DFT results

Compound & Case & Method & Remark & Thermochemical onset at 0 K [eV] \\
\hline
gas-phase dissociative electron attachment e⁻ + Te(OH)(OiPr) → Te(OiPr)⁻ + OH & - & B2GP-PLYP-D3(BJ)//ωB97X-D3(BJ) & not checked against measurements & 1.00 \\
gas-phase dissociative ionization e⁻ + Ru(MeCp)(NH2) → Ru(NH2)⁺ + MeCp + 2 e⁻ & - & ωB97M-V//ωB97X-D3(BJ) & not checked against measurements & 11.68 \\
gas-phase dissociative attachment (e + AlF$_3$(C$_2$H$_4$) → C$_2$H$_4$ + AlF$_3$⁻) & - & B2GP-PLYP-D3(BJ)//ωB97X-D3(BJ) & not checked against measurements & -0.25 \\
dissociative electron capture by gaseous SiH$_2$Br to give SiHBr⁻ and atomic hydrogen & - & PBE0-D3(BJ)//ωB97X-D3(BJ) & not checked against measurements & 1.15 \\
the gas-phase dissociative electron attachment e⁻ + SeHF → SeF⁻ + H & - & CCSD(T)//ωB97X-D3(BJ) & not checked against measurements & 0.83 \\
the gas-phase dissociative ionization e⁻ + SBr2 → SBr⁺ + Br + 2 e⁻ & - & ωB97M-V//ωB97X-D3(BJ) & not checked against measurements & 11.40 \\
the gas-phase ion-pair formation e⁻ + RhOF → RhO⁺ + F⁻ + e⁻ & - & PBE0-D3(BJ)//ωB97X-D3(BJ) & not checked against measurements & 9.51 \\
the gas-phase dissociative electron attachment e⁻ + Al(NEt2)3 → Al(NEt2)2⁻ + NEt2 & - & ωB97M-V//ωB97X-D3(BJ) & not checked against measurements & 2.78 \\
the gas-phase dissociative ionization e⁻ + H3PO4 → HOPO2OH + H⁺ + 2 e⁻ & parent molecule: phosphoric acid & ωB97M-V//ωB97X-D3(BJ) & not checked against measurements & 18.29 \\
gas-phase DEA pathway from Zr(SH)$_2$ to the fragment anion SH⁻ and its neutral counterpart Zr(SH) & - & CCSD(T)//ωB97X-D3(BJ) & not checked against measurements; a ground state's spin is unsure & 1.95 \\
gas-phase dissociative ionization e⁻ + n-C5H12 → CH3CH2CHCH2CH3 + H⁺ + 2 e⁻ & parent molecule: pentane & r²SCAN-D4//ωB97X-D3(BJ) & - & 17.52 \\
loss of I⁻ from SbI$_3$ on gas-phase electron attachment to leave neutral SbI$_2$ & - & B2GP-PLYP-D3(BJ)//ωB97X-D3(BJ) & not checked against measurements & -0.83 \\
gas-phase ion-pair formation e⁻ + BMe2(AsH3) → BMe(AsH3)⁺ + CH3⁻ + e⁻ & - & PBE0-D3(BJ)//ωB97X-D3(BJ) & not checked against measurements; the neutral has a lower form & 10.21 \\
the gas-phase ion-pair formation e⁻ + HfCp(NH2)3 → HfCp(NH2)2⁺ + NH2⁻ + e⁻ & - & ωB97M-V//ωB97X-D3(BJ) & not checked against measurements & 9.22 \\
gas-phase dissociative ionization e⁻ + AlCl(SMe) → AlCl⁺ + SMe + 2 e⁻ & - & CCSD(T)//ωB97X-D3(BJ) & not checked against measurements & 11.01 \\
gas-phase electron-impact dissociative ionization AlCl3(C2H4) + e⁻ → Cl⁺ + AlCl2(C2H4) + 2e⁻ & - & PBE0-D3(BJ)//ωB97X-D3(BJ) & not checked against measurements & 17.22 \\